DFT results

With r2SCAN, we obtain for YSc2GaN4 [Pmm2] a lowest zone-center optical phonon frequency (negative if imaginary) of 117.7 cm^-1.
With r2SCAN+D3(BJ), we obtain for trigonal SrMg<sub>2</sub>F<sub>6</sub> [P-31m] a lowest zone-center optical phonon frequency (negative if imaginary) of 103.5 cm^-1, a mean high-frequency relative permittivity of 1.961, a long-wavelength refractive index n<sub>∞</sub> averaged over polarisation directions of 1.400 and a double refraction (n<sub>e</sub> − n<sub>o</sub>) of -0.001.
With PBEsol, we obtain for cubic cesium cadmium chloride (+4.5% biaxial strain in the (001) plane, other dimensions held) a lowest zone-center optical phonon frequency (negative if imaginary) of 35.66 cm^-1.
With PBEsol, we obtain for HfPtPdAg [I-4m2] a lowest zone-center optical phonon frequency (negative if imaginary) of 116.0 cm^-1.
Calculations on BaCaMgAu2 [I-4m2] with PET-OMAD-S (machine-learned potential) yield a lowest zone-center optical phonon frequency (negative if imaginary) of 53.37 cm^-1.
With PBEsol, we obtain for orthorhombic Sc<sub>2</sub>GaP [Cmcm] a lowest zone-center optical phonon frequency (negative if imaginary) of 78.67 cm^-1.
Calculations on purple gold (AuAl<sub>2</sub>) (+1.2% biaxial strain in the (001) plane) with r2SCAN yield a lowest zone-center optical phonon frequency (negative if imaginary) of 223.4 cm^-1.
Calculations on cubic nickel disilicide (NiSi<sub>2</sub>) [Fm-3m] (+6.75% shear strain between [110] and [001]) with HISS yield a lowest zone-center optical phonon frequency (negative if imaginary) of 294.6 cm^-1.
With r2SCAN, we obtain for cubic LaWF<sub>6</sub> [Fm-3m] a lowest zone-center optical phonon frequency (negative if imaginary) of 43.42 cm^-1.
With SevenNet-0 (machine-learned potential), we obtain for tetragonal ordered Sr<sub>0.75</sub>Ca<sub>0.25</sub>F<sub>2</sub> [I4/mmm] a lowest zone-center optical phonon frequency (negative if imaginary) of 96.84 cm^-1.
With PBEsol, we obtain for tetragonal ordered K<sub>0.5</sub>Na<sub>0.5</sub>MgBi [P4mm] a lowest zone-center optical phonon frequency (negative if imaginary) of 55.02 cm^-1.
Calculations on orthorhombic PtNO<sub>2</sub>F<sub>6</sub> [Cmmm] (at 1.5 GPa) with rVV10 yield a lowest zone-center optical phonon frequency (negative if imaginary) of -34.15 cm^-1.